Calculated properties

| Formula | Symmetry | System | Theory | Remark | Result |
|---|---|---|---|---|---|
| exchange reaction Zr(CH3)2F2(g) + Al(CH3)3(g) → Zr(CH3)3F(g) + Al(CH3)2F(g) | - | - | ωB97X-D3(BJ) | - | Zr-F distance (reacting bond in the first reactant) 1.91 Å; Zr-F Mayer bond order (reacting bond in the first reactant) 0.91; Hirshfeld charge on the Zr in the first reactant 0.88 e; Al-C distance (reacting bond in the second reactant) 1.96 Å; Al-C Mayer bond order (reacting bond in the second reactant) 1.05; Hirshfeld charge on the Al in the second reactant 0.59 e |
| α-alumina | R-3c | Y-Zn pair (Y_Al–Zn_Al), charge 0, spin 1/2, about C1 symmetry | PBEsol on HSE06 geometries | - | net spin on all the Al atoms -0.01 electrons; net spin on all the O atoms 0.96 electrons; net spin on all the Y atoms 0.01 electrons; net spin on all the Zn atoms 0.04 electrons |
| aqueous-phase scission of the germanium–silicon bond in Ge(OH)F2-SiH3 (a molecular model for SiGe) by the HF2⁻ ion | - | 3 further explicit waters, etchant at 1 mol/L, associative path | LC-ωPBE-D3(BJ)/SMD//B3LYP-D4 | this method missed its lab check; ωB97M-V's barriers for Ge and SiGe are far above those from measured etch rates | Gibbs energy barrier at 25 °C (largest rise from the reactants or any minimum reached first, even off the path) 160.9 kJ/mol; log10 of the Eyring rate per bond in s⁻¹ (25 °C, 1 mol/L of etchant) -15.4 |
| the gas-phase reaction Mo(CO)5(NCMe) → Mo(CO)4(NCMe) + CO | - | NCMe: acetonitrile | a collision-limit estimate on ωB97M-V//PBE0-D3(BJ) | not checked against measurements | log10 of an upper bound on the high-pressure rate constant in s⁻¹ (200 °C) 2.5; log10 of an upper bound on the high-pressure rate constant in s⁻¹ (300 °C) 5.3; log10 of an upper bound on the high-pressure rate constant in s⁻¹ (400 °C) 7.2 |
| homogeneous gas-phase silylation step Pt(CH3)2(CO)2 + Si2H6 → Pt(SiH3)(CH3)(CO)2 + SiH3CH3 | - | - | transition-state theory with Eckart tunneling on r2SCAN-D4//ωB97X-D3(BJ) | not checked against measurements; a far lower saddle may exist | log10 of the rate constant in cm³ molecule⁻¹ s⁻¹ (100 °C, high-pressure limit) -28.7; log10 of the rate constant in cm³ molecule⁻¹ s⁻¹ (200 °C, high-pressure limit) -25.9; log10 of the rate constant in cm³ molecule⁻¹ s⁻¹ (300 °C, high-pressure limit) -24.0; log10 of the rate constant in cm³ molecule⁻¹ s⁻¹ (400 °C, high-pressure limit) -22.7 |
| gas-phase reaction TaF → Ta + F | - | - | a collision-limit estimate on CCSD(T)//PBE0-D3(BJ) | not checked against measurements; spin-orbit coupling is treated only roughly; the program warned about an electronic state | log10 of an upper bound on the high-pressure rate constant in s⁻¹ (200 °C) -46.8; log10 of an upper bound on the high-pressure rate constant in s⁻¹ (300 °C) -35.9; log10 of an upper bound on the high-pressure rate constant in s⁻¹ (400 °C) -28.3 |
| hydroxylated monoclinic HfO2(-111) surface bearing 2.3 terminal OH, 2.3 bridging OH and 2.3 H2O per nm² | - | reaction O-H* + Hf(NMe2)4 → O-Hf(NMe2)3* + HNMe2 (first ligand exchange), 1.31 nm² cell | HSE06-D3(BJ)//r2SCAN+rVV10 | - | calculated gap of the thin slab with its surface states (before the step) 5.84 eV; highest occupied level of the slab (before the step, relative to vacuum) -7.30 eV; lowest unoccupied level of the slab (before the step, relative to vacuum) -1.46 eV; calculated gap of the thin slab with its surface states (at the transition state) 4.32 eV; calculated gap of the thin slab with its surface states (after the step, with any gaseous product gone) 4.39 eV; highest occupied level of the slab (after the step, with any gaseous product gone, relative to vacuum) -5.49 eV |
| amorphous 2:1:3 indium-gallium-zinc oxide | - | O atom (neighbours Zn at 1.93 Å (which has 4 O), Zn at 2.01 Å (3 O), Ga at 2.02 Å (4 O), Zn at 2.02 Å (4 O); 2.64 Å from the defect) at an O vacancy (charge 0; the missing O was bonded to 2 In, 1 Ga and 1 Zn; nearest metals In at 1.7 Å, Zn at 1.9 Å, Ga at 2.1 Å, In at 2.7 Å and Zn at 3.7 Å), 1 eV broadening, energy scale calibrated to ZnO's measured peak | r2SCAN with a full core hole | not checked against measurements; a learned potential made the glass | peak cross-section of the O K-edge absorption (1st of 2 peaks) 0.92 Mb; peak cross-section of the O K-edge absorption (2nd of 2 peaks) 0.66 Mb |
| amorphous 1:3:6 indium-gallium-zinc oxide | - | O atom (bonded to 1 In, 2 Ga and 1 Zn; 3.11 Å from the defect) at an O vacancy (charge 0; the missing O was bonded to 2 Ga and 1 Zn; nearest metals Ga at 1.5 Å, Ga at 1.6 Å, Zn at 2.4 Å, Ga at 3.3 Å and Zn at 3.5 Å) | r2SCAN | not checked against measurements; a learned potential made the glass; with the core hole its sign may differ | initial-state O 1s binding-energy shift (relative to its element's mean in the defect-free film) -0.32 eV; initial-state O 1s binding-energy shift (relative to the same atom without the defect) -0.13 eV |
| one Cl atom on free-standing monolayer h-BN with a four-atom hole (one B and its three neighbours) | - | - | HSE06-D3(BJ) on r2SCAN+rVV10 geometries | r2SCAN+rVV10 missed the one such barrier measured; bonds of the sheet break open; only between two bound sites, not for getting free; leaving the opening costs more; partly strain, at r2SCAN+rVV10's lattice constant | barrier to pass through the sheet from where it lands 0.83 eV |
| bare Si(111), with adatoms and rest atoms (2×2) | - | etch step SF6(g) → 2 F (each on 1 Si) + SF4 (near the surface, with no covalent bond to it), with the surface's Si-Si parted (SF6 breaking its S-F bond), 1.54 nm² cell | r2SCAN+rVV10 | - | zero-point correction to the activation barrier (from the adsorbed state) -0.12 eV; zero-point correction to the transition-state energy (relative to the separated reactants) -0.11 eV; zero-point correction to the adsorption energy before reaction 0 eV; zero-point correction to the reaction energy (from the separated reactants to the product) -0.09 eV |
| GaN(0001) with every outermost Ga singly capped (OH:H2O = 3:1), following OH → Br ligand exchange at 2.9 nm⁻² | - | reaction OH(surface) + HBr(g) → Br(surface) + H2O(g), 1.05 nm² cell | rev-vdW-DF2//r2SCAN+rVV10 | not checked against measurements; a rebuilt layer, which a real surface needn't reach; the polar slab has an unscreened field; the starting surface has a lower form | mean reaction energy (from 1.0 per nm² up to this coverage) -0.59 eV |
| surface-bound Ir(C2H4)2(acac) on Ir(100) | - | acac: acetylacetonate | rev-vdW-DF2 | this method missed its lab check | adsorption energy (negative if bound) -3.59 eV; formation energy (against Ir(s), CH4(g), H2O(g) and H2(g)) 6.93 eV |
| elementary step CH3CH2I* → CH2CH2I* + H* on F-covered Mo(110) with 10.7 preadsorbed F atoms per nm² | - | 1.12 nm² cell | rev-vdW-DF2 | this method missed its lab check on clean surfaces' barriers; the layer has a lower arrangement that the search missed; the barrier may be too high, as the path starts above the reactants' lowest state; the layer rearranges into a higher form than its reference, and a lower one may exist | activation barrier from the adsorbed reactant 0.95 eV |
| Al7BN8 | Cm | Li-for-Al substitution (Li_Al), an ordered alloy, on the 4b site with 4 N neighbours at a mean 1.90 Å | r2SCAN with HSE06 band edges + a polaron self-interaction correction | a lower state may be missing; the host's gap may be too narrow | transition level above valence band (-1/-2) 1.95 eV; transition level below conduction band (-1/-2) 3.14 eV |
| SiO2(101) (α-cristobalite, 4.9 single silanols/nm²) | - | band of the C-C stretch of CH3 bonded to C (mixed with the skeletal bend at C bonded to three C and Hf; one mode per cell) at the reacting site after the step O-H* + Hf(MeCp)2Me(OMe) → O-Hf(MeCp)2(OMe)* + CH4, 1.6 nm² cell | rev-vdW-DF2 | such values missed their lab check in r2SCAN+rVV10; the product may have lower forms | harmonic wavenumber 629 cm-1 |
| HCOOH* dissociation to HCO* + OH* on Ru(10-15) with 1.8 acac/nm² preadsorbed | - | 1.69 nm² cell, acac: acetylacetonate | r2SCAN+rVV10//rev-vdW-DF2 | the same calculation in rev-vdW-DF2 missed its lab check on clean surfaces' barriers; any barrier to entering the layer is left out | energy of the transition state relative to the gas-phase reactant -1.41 eV |
| Si-on-C substitution near the SiO2/4H-SiC interface in polar-face model 3 | - | 3.0 Å into the 4H-SiC from interface 2, the C face, (000-1), of 4H-SiC against SiO2, at a site bonded to 4 Si | r2SCAN | one site in one model; the same calculation in HSE06 missed its lab check | transition level above valence band of 4H-SiC (+1/0) 0.15 eV |
| the aqueous cleavage of the Ge-H bond of GeH2(GeH3)-H (a cluster model of germanium) by OH⁻ with N(CH3)4⁺ | - | 3 further explicit waters, etchant at 1 mol/L, its parts already together, direct path with no adduct | LC-ωPBE-D3(BJ)/SMD//B3LYP-D4 | this method missed its lab check; the change with temperature is unreliable; rough, as its top isn't a saddle; ωB97M-V's barriers for Ge and SiGe are far above those from measured etch rates | log10 of the Eyring rate per bond in s⁻¹ (80 °C, 1 mol/L of preassociated etchant) -5.6 |
| gaseous ZnMe2(py) | - | name: dimethyl(pyridine)zinc | binary-encounter-Bethe (BEB) theory on G0W0 levels//ωB97X-D3(BJ) | not checked against measurements | total electron-impact ionization cross section at 10 eV 0.320 Å²; total electron-impact ionization cross section at 12 eV 1.22 Å²; total electron-impact ionization cross section at 15 eV 3.60 Å²; total electron-impact ionization cross section at 20 eV 8.13 Å²; total electron-impact ionization cross section at 30 eV 15.0 Å²; total electron-impact ionization cross section at 50 eV 20.9 Å² |
| reaction of [Ru(C3H4N2)2(H2O)4]³⁺ with C3H4N2 in water to yield [Ru(C3H4N2)3(H2O)3]³⁺ and H2O | - | ligand, in any protonation state: imidazole | ωB97M-V/SMD//B3LYP-D4 with 12 explicit outer waters | this method missed its lab check; the method's mean absolute error on like measurements is 2.5 log units | log10 of the binding constant at 25 °C 7.9; standard Gibbs energy of reaction at 25 °C -45.3 kJ/mol |
| molybdenum atom in place of aluminum at the Σ5 [001](310) symmetric tilt grain boundary in L12 Al3Sc | - | one solute atom per 1.06 nm² | PBEsol | not checked against measurements | Rice-Wang change in the work of separation per solute atom (negative if embrittling) (solute at its most stable site on either fracture surface) 0.97 eV |
| reaction NiCp(NO)* → Ni(cyclo[CCHCHCHCH])(NO)* + H* on Si-terminated NiSi2(111) precovered with 15.6 Ni per nm² | - | 1.15 nm² cell | rev-vdW-DF2 | - | C-H distance in the transition state (breaking bond) 2.02 Å; magnitude of the transition state's imaginary frequency (rigid slab) 302 cm-1; net Bader charge on the adsorbate in the transition state -0.58 e; zero-point correction to the forward barrier -0.13 eV |
| amorphous InGaO_x (In/Ga = 3/1) | - | O atom (bonded to 4 In; 3.17 Å from the defect) at an O vacancy with one H 2.6 Å away (charge -1; as H on metal; the missing O was bonded to 3 In; the metals nearest to the vacant site are In at 1.6 Å, In at 2.2 Å, In at 2.5 Å, In at 2.8 Å and Ga at 3.0 Å) | r2SCAN | such values missed their lab check; a learned potential made the glass; it may ionize in a larger cell; metals trap two of the electrons, and in HSE06 such forms are almost never as stable as charge +1 | quadrupole coupling C_Q of ¹⁷O 3.58 MHz; field-gradient asymmetry η 0.48 |
| C-type yttrium oxide | - | O-O pair (O_i–O_i), charge +1, spin 1/2, about C1 symmetry, nucleus: Y with 6 O at 2.16 to 2.32 Å, 2.3 Å from the atom with the most spin | PBEsol on HSE06 geometries | the isotropic part lacks core polarization | isotropic ⁸⁹Y hyperfine coupling a 2.64 MHz; axial ⁸⁹Y hyperfine coupling b (A∥ = a + 2b) -0.23 MHz |
| amorphous In-Ga oxide (In:Ga = 1:2) | - | O atom (bonded to 1 In and 2 Ga; 2.25 Å from the defect) at interstitial H (charge +1; as a hydroxyl; nearest metals Ga at 2.4 Å, Ga at 2.5 Å, In at 3.0 Å, Ga at 3.2 Å and Ga at 3.3 Å) | HSE06 on r2SCAN geometries | such values missed their lab check; a learned potential made the glass; includes a lasting rearrangement of the glass | quadrupole coupling C_Q of ¹⁷O 6.34 MHz |
| adsorption structure of CH4 on bare, non-hydroxylated β-Si3N4(10-10) | - | coverage 0.76 per nm², intact | HSE06-D3//r2SCAN+rVV10 | not checked against measurements | adsorption energy (negative if bound) -0.29 eV |
| reaction TiCp(NH)Cl3* + H* → TiCp(NH)Cl2* + HCl* on N/Ti-terminated TiN(100) | - | - | harmonic transition-state theory on r2SCAN+rVV10//rev-vdW-DF2 | the same calculation in rev-vdW-DF2 missed its lab check on barriers; a reactant or product has no intact minimum | log10 of the forward rate constant in s⁻¹ (200 °C, per site at unit coverages) -8.6; log10 of the forward rate constant in s⁻¹ (300 °C, per site at unit coverages) -4.8; log10 of the forward rate constant in s⁻¹ (400 °C, per site at unit coverages) -2.2 |
| overall reaction Pt(CH3)2(CO)2(g) + O2(g) = Pt(s) + 4CO(g) + 3H2(g) | - | - | optB88-vdW//rev-vdW-DF2 | this method missed its lab check, putting depositions too far uphill | electronic reaction energy -0.31 eV; reaction free energy with each gas at 1 bar (200 °C) -4.04 eV; reaction free energy with each gas at 1 bar (300 °C) -4.67 eV; reaction free energy with each gas at 1 bar (400 °C) -5.30 eV |
| InGaZnO4 | P2/m | Hf on In's site next to a vacancy of Ga, with its cations ordered, on the In site with 6 O neighbours at a mean 2.19 Å, net spin 0 μB at charge +2 and 1 μB at charge +1, in a metastable form at charge +2 and +1 | HISS + one-dimensional multiphonon theory with HSE06 coupling | the same atoms are lower as another defect; the spin is unsure; may be a broken-symmetry spin state; an unsure charge correction; from an extrapolated curve; other routes probably dominate; depends on where the coupling is taken; such values missed their lab check badly, and real capture can be far faster | direct multiphonon capture cross-section at 300 K (electron capture at charge +2) 2e-19 cm² |
| clean (100) surface of tungsten | - | one impact of a neutral 25 eV He atom, incident along the normal, on a line that passes 1.63 Å from W at the top and 1.06 Å from W 1.5 Å below the top, slab at 0 K | r2SCAN molecular dynamics | the slab is thin for this impact; one trajectory, not a mean | kinetic energy of the atoms that stay (at the run's end, after 382 fs) 7.55 eV; gain in potential energy (at the run's end, after 382 fs) 11.12 eV; energy carried off by the damping that stands for the surrounding solid (at the run's end, after 382 fs) 6.56 eV |
| rutile TiO2 with 1 Sc_Ti and 1 Li_i per 16-f.u. cell | - | lowest arrangement found, stress-free, space group P1 | r2SCAN+rVV10 | not checked against measurements; the rutile cell can't hold a distortion that may lower it | mean bond length of Ti 1.951 Å; shortest bond of Ti 1.838 Å; effective coordination number of Ti 5.8; largest displacement of Ti from its ideal site 0.25 Å; mean bond length of Sc 2.075 Å; shortest bond of Sc 2.056 Å |